Simulation summary

According to r2SCAN meta-GGA, PdW4 (Fmmm) (remark: without LO-TO splitting) has a maximum zone-center phonon frequency (no LO-TO splitting) of 217 cm^-1. At the r2SCAN meta-GGA level, CsCl-type InRh (remark: without LO-TO splitting) shows a maximum zone-center phonon frequency (no LO-TO splitting) of 175 cm^-1. At the r2SCAN meta-GGA level, ScTa3Zr2 (P-62m) (remark: without LO-TO splitting) shows a maximum zone-center phonon frequency (no LO-TO splitting) of 244 cm^-1. At the rev-vdW-DF2 level, Pt3Ta (Pm-3m) (remark: without LO-TO splitting) shows a maximum zone-center phonon frequency (no LO-TO splitting) of 160 cm^-1. At the r2SCAN meta-GGA level, Ti3ZrHf2N6 (C2/m) (3 GPa) (remark: without LO-TO splitting) shows a maximum zone-center phonon frequency (no LO-TO splitting) of 560 cm^-1. According to r2SCAN meta-GGA, CuSiP2 (I-42d) (remark: without LO-TO splitting) has a maximum zone-center phonon frequency (no LO-TO splitting) of 466 cm^-1. According to r2SCAN meta-GGA, RhAsS (P213) (remark: without LO-TO splitting) has a maximum zone-center phonon frequency (no LO-TO splitting) of 384 cm^-1. According to MACE-MPA-0 (machine-learned potential), FeMoCr2 (Fm-3m) (remark: not the ground state; without LO-TO splitting) has a maximum zone-center phonon frequency (no LO-TO splitting) of 222 cm^-1. At the SevenNet-0 (machine-learned potential) level, ZrPdNiSn (F-43m) (remark: without LO-TO splitting) shows a maximum zone-center phonon frequency (no LO-TO splitting) of 153 cm^-1. At the Stillinger-Weber (force field) level, Cd3ZnSe4 (R3m) (at 1 GPa) (remark: without LO-TO splitting) shows a maximum zone-center phonon frequency (no LO-TO splitting) of 317 cm^-1. At the DFT (PBEsol) level, CaSrNBr (R3m) (remark: without LO-TO splitting) shows a maximum zone-center phonon frequency (no LO-TO splitting) of 394 cm^-1. At the rVV10 level, H2AlBr5 (P1) (remark: without LO-TO splitting) shows a maximum zone-center phonon frequency (no LO-TO splitting) of 2253 cm^-1. At the HSE06 hybrid DFT level, γ-CsPbI3 (Pnma) (-2.4% uniaxial strain along [100]) (remark: without LO-TO splitting) shows a maximum zone-center phonon frequency (no LO-TO splitting) of 115 cm^-1. According to vdW-DF-cx, PbIrZrLi (F-43m) (remark: without LO-TO splitting) has a maximum zone-center phonon frequency (no LO-TO splitting) of 380 cm^-1. At the DFT (PBEsol) level, Cu2NiCa (R3m) (remark: without LO-TO splitting) shows a maximum zone-center phonon frequency (no LO-TO splitting) of 273 cm^-1. At the DFT (PBEsol) level, AuSiAs (R3m) (remark: without LO-TO splitting) shows a maximum zone-center phonon frequency (no LO-TO splitting) of 486 cm^-1. At the DFT (PBEsol) level, NiVBaAs2 (I-4m2) (same cell size and shape as BaVNiP2) (remark: without LO-TO splitting) shows a maximum zone-center phonon frequency (no LO-TO splitting) of 346 cm^-1. According to DFT (PBEsol), CaGa2S3Se (P1) (remark: without LO-TO splitting) has a maximum zone-center phonon frequency (no LO-TO splitting) of 370 cm^-1. At the CAM-B3LYP level, LuScB2O6 (R-3) (+1% uniaxial strain along [0001], other dimensions held) (remark: without LO-TO splitting) shows a maximum zone-center phonon frequency (no LO-TO splitting) of 1262 cm^-1. At the MACE-MPA-0 (machine-learned potential) level, Al2PtRu (P4/mmm) (remark: without LO-TO splitting) shows a maximum zone-center phonon frequency (no LO-TO splitting) of 302 cm^-1. At the HSE06 hybrid DFT level, PdAg5 (Cmmm) (remark: without LO-TO splitting) shows a maximum zone-center phonon frequency (no LO-TO splitting) of 165 cm^-1. According to PET-MAD-S 1.6 (machine-learned potential), CdAg2I4 (P-42m) (remark: without LO-TO splitting) has a maximum zone-center phonon frequency (no LO-TO splitting) of 144 cm^-1. At the DFT-LDA level, Al3Ni5 (Cmmm) (remark: without LO-TO splitting) shows a maximum zone-center phonon frequency (no LO-TO splitting) of 416 cm^-1. According to DFT (PBEsol), HfMoGaC (P-3m1) (remark: without LO-TO splitting) has a maximum zone-center phonon frequency (no LO-TO splitting) of 633 cm^-1. According to r2SCAN meta-GGA, CoZr2 (I4/mmm) (same cell size and shape as Ti2Co) (remark: without LO-TO splitting) has a maximum zone-center phonon frequency (no LO-TO splitting) of 296 cm^-1. At the DFT (PBEsol) level, BaCaAg2Zn2 (P-3m1) (remark: without LO-TO splitting) shows a maximum zone-center phonon frequency (no LO-TO splitting) of 188 cm^-1. At the DFT (PBEsol) level, ReCaF6 (R-3) (-1% (11-20) biaxial strain) (remark: without LO-TO splitting) shows a maximum zone-center phonon frequency (no LO-TO splitting) of 656 cm^-1. At the r2SCAN meta-GGA level, BiTe2 (C2/m) (remark: without LO-TO splitting) shows a maximum zone-center phonon frequency (no LO-TO splitting) of 151 cm^-1. According to DFT (PBEsol), YNi2Zn4 (I4/mmm) (remark: without LO-TO splitting) has a maximum zone-center phonon frequency (no LO-TO splitting) of 263 cm^-1. According to DFT (PBEsol), Cu3AgPd2 (P4/mmm) (remark: without LO-TO splitting) has a maximum zone-center phonon frequency (no LO-TO splitting) of 222 cm^-1. According to r2SCAN+rVV10, WOBr3 (C2/m) (+2% strain along [100], no Poisson relaxation) (remark: without LO-TO splitting) has a maximum zone-center phonon frequency (no LO-TO splitting) of 535 cm^-1. According to r2SCAN+rVV10, Ga2CrS4 (P-3m1) (-0.75% (0001) biaxial strain) (remark: without LO-TO splitting) has a maximum zone-center phonon frequency (no LO-TO splitting) of 381 cm^-1.